Ag₄MnO₃S (space group P-1)
functional: r²SCAN+rVV10
remark: the magnetic order is undecided
net magnetization: 0.02 Bohr magnetons per atom